reaction O2* → 2 O* on Ir(211) precovered with 1.6 hfac per nm², 1.82 nm² cell, hfac: hexafluoroacetylacetonate by optB88-vdW//rev-vdW-DF2 (remark: the same calculation in rev-vdW-DF2 missed its lab check on clean surfaces' barriers; the clean surface's value is doubtful; the clean surface's cell may differ in width) → ΔΔE_TS (covered − clean, each vs. gas phase) -0.15 eV